With harmonic transition-state theory on r2SCAN+rVV10//rev-vdW-DF2, we obtain for CH2CCHCCH(a) → CH2CCH(a) + CHC(a) on the molybdenum (111) surface (remark: the same calculation in rev-vdW-DF2 missed its lab check on barriers) a log10 of the rate constant of the forward reaction in s⁻¹ at 200 °C of 6.9, a log10 of the rate constant of the forward reaction in s⁻¹ at 300 °C of 8.0, a log10 of the rate constant of the forward reaction in s⁻¹ at 400 °C of 8.8, a log10 of the reverse rate constant in s⁻¹ at 300 °C, per site at unit coverages of -2.3 and a log10 γ at 300 °C, γ = reaction probability per gas-surface collision of 0.0. Calculations on the reaction AlH3(N(CH3)3)* → AlH3* + N(CH3)3* on Ir(111) precovered with 11.6 F per nm² (1.03 nm² cell) with r2SCAN+rVV10//rev-vdW-DF2 (remark: the same calculation in rev-vdW-DF2 missed its lab check on clean surfaces' barriers; only an estimate, as no saddle converged) yield a saddle-point energy with respect to the gaseous reactant of -4.34 eV. Calculations on a Ga dangling bond (backed by three N) near the interface of Al2O3 on Al0.25Ga0.75N(0001) (0.9 Å into the Al0.25Ga0.75N from interface 1, the Ga face, (0001), of Al0.25Ga0.75N against Al2O3, total charge 0, reaction: Ga-H + H′2 → Ga-H′ + HH′) with r²SCAN (remark: one path at one site in one model; only H's modes are counted; not checked against measurements) yield a zero-point energy contribution to the forward reaction barrier for hydrogen (¹H) of -0.053 eV, a ZPE correction to Ea,fwd with D in place of H of -0.037 eV, a zero-point energy correction to the reverse barrier for hydrogen of -0.039 eV, a ΔZPE‡_rev (D) of -0.027 eV, a ZPE correction to the reaction energy (H) of -0.014 eV and a ZPE correction to the reaction energy (D) of -0.010 eV. Calculations on half-Heusler PdMgSb (r2SCAN structure) with HSE06 yield a ρ₀λ product (constant mean free path approximation) of 11.4 ×10⁻¹⁶ Ω m². Calculations on Ir on Al's site in wurtzite AlN [P63mc] with r2SCAN with HSE06 band edges yield a maximum stable charge state, q_max of 2 e. Calculations on an O atom (bonded to 4 In at 2.05 to 2.27 Å) in amorphous InGaZnO4 of low density (5.53 g/cm³) (defect-free, quenched sample 5) with r²SCAN (remark: such values missed their lab check; a learned potential made the glass) yield an oxygen-17 quadrupolar coupling C_Q of 1.68 MHz and an asymmetry parameter η of the electric field gradient tensor of 0.82. With harmonic transition-state theory on r2SCAN+rVV10//rev-vdW-DF2, we obtain for the reaction Ru(C2H5)Cp(CO)* → RuCp(CO)* + C2H5* on Ru(10-11) (remark: the same calculation in rev-vdW-DF2 missed its lab check on barriers; a bond is so stretched that an adsorbate may be little more than its pieces; the barrier may be far too high, as the path may not begin at the reactant's lowest pose; the path may not begin at the reactant's pose) a log10 of the rate constant of the forward reaction in s⁻¹ at 200 °C of 1.5, a log10 of the rate constant of the forward reaction in s⁻¹ at 300 °C of 3.3 and a log10 of the rate constant of the forward reaction in s⁻¹ at 400 °C of 4.6. With rev-vdW-DF2, we obtain for adsorbed SiBrI2 on Si-terminated TaSi2(10-12) an adsorbate net charge from Bader charge analysis of -0.45 e, a ΔΦ_ads at an area of 1.53 nm² per adsorbate of 0.09 eV and a largest harmonic frequency of the adsorbed species of 388 1/cm. Calculations on the etch step Cl2(g) → Cl (held as an anion, near the surface but with no covalent bond to it) + Cl (on the site's own Si and its neighbour Ge), with the surface's Si-Ge (the named bond) parted (the first reaction of Cl2 near the Si-Ge dimer bond of (*Ge)(*GeCl)(*Si)SiCl) on Si0.5Ge0.5(100)-(2×1), with one Cl on each dimer atom (1.22 nm² cell) with rev-vdW-DF2//r2SCAN+rVV10 (remark: not checked against measurements; one random arrangement of the alloy) yield a pre-reaction adsorption energy, negative for a bound state of -0.19 eV and a reaction energy referenced to the separated reactants of -0.27 eV. With r²SCAN, we obtain for an O atom (bonded to 3 Ga; 2.46 Å from the defect) at an O vacancy holding two H (charge 0; as two H on metals; the missing O was bonded to 3 Ga; nearest metals Ga at 1.7 Å, Ga at 1.9 Å, Ga at 2.1 Å, Ga at 2.9 Å and Ga at 3.2 Å) in amorphous Ga2O3 (remark: such values missed their lab check; a learned potential made the glass) an oxygen-17 quadrupolar coupling C_Q of 3.45 MHz and an asymmetry parameter η of the electric field gradient tensor of 0.72. Calculations on polar orthorhombic Hf0.5Zr0.5O2 (space group Pca2_1) with 6.25% of the cations replaced by Sc and 6.25% by Ta (stress-free, one quasi-random Hf14Zr14Sc2Ta2O64 cell, uniform polarization reversal with the polar and spacer layers swapping roles) with LDA (remark: the same calculation in r2SCAN+rVV10 missed its lab check; another path to the same state is lower; real films switch at far lower fields) yield an Ec,int from the path's maximum slope, forward direction of 20.4 MV/cm and an intrinsic Ec from the steepest slope of the path (backward) of 19.9 MV/cm. Calculations on SiBr4 adsorbed on Si-terminated Mo3Si(110) with optB88-vdW//rev-vdW-DF2 (remark: the same calculation in rev-vdW-DF2 missed its lab check) yield an adsorption energy ΔE_ads (exothermic negative) of -0.73 eV and a ΔEf (vs. HBr(g), SiH4(g), H2(g)) of -3.81 eV. Calculations on the product complex in the Nb(CH3)3Cl + SiH3Cl abstraction channel of the gas-phase Nb(CH3)3Cl2 + SiH3 reaction (doublet) with ωB97M-V//ωB97X-D3(BJ) (remark: not checked against measurements) yield a relative enthalpy ΔH at 298 K (isolated reactants taken as zero) of -70.9 kJ/mol. Calculations on the reaction CF3C2H4SH → C3H4F3S* + H* (by S-H scission) on clean W(110) (1.13 nm² cell) with rev-vdW-DF2//r2SCAN+rVV10 (remark: not checked against measurements) yield an adsorbed-product state energy with respect to the isolated reactants of -3.14 eV. Calculations on the reaction O-H* + MoO2Cl2 → O-MoO2Cl* + HCl at a full inhibitor layer of butylphosphonic acid (bound by BuPO3H2 + OH* → PC4H10O3* + H2O; 0.7 per nm²) on methylated amorphous SiO2 as a model for SiOCH, with 2.8 Si–CH3 nm⁻² and 1.4 OH nm⁻² (1.45 nm² cell, gas at 10 Pa) with transition-state theory on ωB97M-V//r2SCAN+rVV10 (remark: not checked against measurements; an unconfirmed saddle; one patch of a glass that a learned potential made; the slab may have a lower form; with estimated vibrations) yield a common logarithm of the forward reaction rate coefficient (per second, from the adsorbed state) at 400 °C of 0.8. With PBE0-D3(BJ)/SMD//B3LYP-D4 with no outer waters, we obtain for the aqueous conversion of [Pd(SO4)(H2O)3] (square planar, singlet, ligand bound by 1 sulfuryl O) to [Pd(SO4)(H2O)2] (square planar, singlet, ligand bound by 2 sulfuryl O) (balanced by liquid water; ligand, in any protonation state: sulfate) (remark: not checked against measurements) a standard Gibbs energy difference (products − reactants) at 25 °C of -1.5 kJ/mol. With CCSD(T)//PBE0-D3(BJ), we obtain for the gas-phase reaction SbH2(OEt) → SbH2(OH) + C2H4 (remark: not checked against measurements) an enthalpy of activation at 298 K (one step) of 260.3 kJ/mol. Calculations on Si nitride Si-N scission by HCl (Si(NH2)2F-NHSiH3 cluster, aqueous phase) (3 further explicit waters, etchant at 1 mol/L, its parts already together, associative path) with ωB97M-V/C-PCM//B3LYP-D4 (remark: this method missed its lab check; the change with temperature is unreliable; probably overstates the barrier, as another protonated group would leave first; ωB97M-V's Si-N barriers are far below those from measured etch rates) yield a log10 of the reaction rate per bond in 1/s from the Eyring equation at 80 °C with the preassociated etchant complex at 1 M of -3.9. Calculations on interstitial H near the interface of Si4O5N2 on Si(001) (1.9 Å into the amorphous Si4O5N2 from interface 2, bonded to 1 N at charge +1, bonded to 1 Si at charge -1) with HSE06 (remark: one site in one model; a metastable level; its depth differs with its charge; this method missed its lab check; includes rebonding) yield a mass-weighted atomic displacement on charge capture or emission, ΔQ (0/-1) of 9.4 amu^½ Å. With PBEsol, we obtain for a stack of orthorhombic Hf0.5Zr0.5O2 between TiN(111) electrodes (interface 2) (remark: one small model of the interface; the same calculation in HSE06 failed its lab check) an n-type Schottky barrier height (metal Fermi level to oxide CBM) of 0.43 eV. Calculations on cubic boron nitride [F-43m, No. 216] (in tension along [111], other stresses relaxed) with r²SCAN yield a true stress at 1% tensile strain of 9.63 GPa, a true stress at 2.5% tensile strain of 22.7 GPa, a true stress at 5% tensile strain of 40.7 GPa, a true stress at 7.5% tensile strain of 52.8 GPa, a true stress at 8.8% tensile strain of 55.1 GPa and a true stress at 9.5% tensile strain of 55.7 GPa. With r²SCAN, we obtain for trigonal lanthana [P-3m1, No. 164] (A-type structure, in shear on (10-11) along [-12-10], other stresses relaxed) (remark: not checked against measurements; the indices depend on the axes' setting, which may be turned 180° about c from the usual one) a shear strain (engineering) at peak stress of 28 %. Calculations on the transition state of the gas-phase ligand metathesis of RhCl3 with Si2H6 yielding RhHCl2 and SiH3SiH2Cl (triplet path) with ωB97X-D3(BJ) yield an imag. freq. (abs. value) of 112 1/cm, a r(Rh–Si) for the extra bond linking the two reactants of 2.57 Å, an order of the additional rhodium-silicon bond between the two reacting species from Mayer analysis of 0.46, a net charge of the first reactant fragment from Hirshfeld population analysis of -0.12 e and a summed atomic spin populations Σρ_spin of the reactant 1 fragment of 2.03. Calculations on N on C's site at the single Shockley stacking fault (4,2) on (0001) in SiC [P63mc] (6H polytype, Zhdanov numbers counted towards the Si face, charge +1) with PBEsol on r2SCAN geometries (remark: not checked against measurements) yield a dopant segregation energy at the site closest to the fault plane, taken from the side of the polar fault with the lower dopant energy, negative values meaning segregation is favored of 0.111 eV and a dopant segregation energy at the most favorable site near the fault, taken from the side of the polar fault with the lower dopant energy, negative values meaning segregation is favored of 0.016 eV. Calculations on an O vacancy occupied by a single H atom in amorphous In-Ga-Zn-O (In:Ga:Zn = 10:1:1) (charge -1, with H bonded to Ga at 1.55 Å, and 2.75 Å from the nearest O) with r²SCAN (remark: a learned potential made the glass; this method's wavenumbers just missed their lab check) yield a highest-frequency H vibrational mode (harmonic) of 1922 1/cm and a Bader charge on H of -0.41 e. With PBEsol, we obtain for ZrO2 with the monoclinic P21/c structure and 12.5% cationic substitution by Ti (clamped to the polar phase's (111) plane at +2% biaxial strain, in its own lowest orientation, one quasi-random Zr28Ti4O64 cell) (remark: not checked against measurements) an orientationally averaged static dielectric constant, clamped cell of 25.4, an out-of-plane static dielectric constant (constant strain, long axis ~55° and twofold axis ~55° from the film normal, normal inside the obtuse angle) of 26.8, an average ion-clamped dielectric constant ε∞ of 5.75, a lowest principal static dielectric constant at constant strain of 19.5, a middle eigenvalue of the static dielectric tensor at fixed strain of 28.1 and a largest principal static dielectric constant at fixed strain of 28.6. With rev-vdW-DF2//r2SCAN+rVV10, we obtain for Hf(NMe2)4 adsorbed on fluorinated monoclinic HfO2(001), with 7.6 bridging F per nm² (coverage 0.95 per nm², intact) (remark: not checked against measurements; one of several forms of this termination; the surface is metastable, as it has a lower form) an adsorbate binding energy Eb (more negative = stronger binding) of -2.82 eV. Calculations on an O atom (bonded to 1 In, 1 Ga and 1 Zn; 3.41 Å from the defect) at interstitial H (charge +1; as a hydroxyl; nearest metals Ga at 2.2 Å, Ga at 2.5 Å, Ga at 2.7 Å, In at 2.8 Å and Ga at 3.3 Å) in amorphous oxide with a metal composition of In:Ga:Zn = 2:2:1 with LAK on r2SCAN geometries (remark: such values missed their lab check; a learned potential made the glass) yield an oxygen-17 quadrupolar coupling C_Q of 4.86 MHz. Calculations on off-center substitutional O at the Al site in cubic AlMo3 [Pm-3n, No. 223] with r²SCAN (remark: not checked against measurements) yield a formation energy relative to the most stable O site in the extreme Mo-rich limit, where a native defect has zero formation energy of 0.36 eV, a formation energy relative to the most stable O site in the extreme Al-rich limit, where a native defect has zero formation energy of 2.43 eV and a formation energy above that of the most favorable O site, for chemical potentials at the middle of their allowed range of 1.40 eV. With PBE0-D3(BJ)/SMD//B3LYP-D4, we obtain for the aqueous oxidation of the Ge-Ge bond of GeH2(GeH3)-GeH3 (a cluster model of germanium) by H2O2 with H3O⁺ (3 further explicit waters, etchant at 1 mol/L, its parts already together, one-step oxidation) (remark: this method missed its lab check; ωB97M-V's barriers for Ge and SiGe are far above those from measured etch rates) a maximum Gibbs energy rise from the reactants or any minimum to a later transition state at 25 °C of 127.9 kJ/mol and a log10 of the reaction rate per bond in 1/s from the Eyring equation at 25 °C with the preassociated etchant complex at 1 M of -9.6. With r2SCAN+rVV10, we obtain for one Ir atom on free-standing pristine monolayer h-BN, at 4% biaxial tension (where it lands) a Bader charge on the Ir atom of -0.02 e, a Hirshfeld spin population of Ir, N↑ − N↓ of 0.98 Bohr magnetons, a net spin moment of 1 Bohr magnetons, a r_min(Ir–N) of 2.02 Å and a r_min(Ir–B) of 2.31 Å. With r2SCAN+rVV10, we obtain for one He atom in non-crystalline TiO2 (at one cell's bottleneck, in a ring of 5 Ti and 5 O atoms, centred 1.63 Å from the nearest atom of the undisturbed glass, closest contact He to O 2.17 Å, at the transition state) (remark: a learned potential made the glass; bonds of the glass change) a He Bader charge of -0.03 e, a largest shift in position of a host atom of 0.85 Å and an E_strain (glass) of 0.44 eV.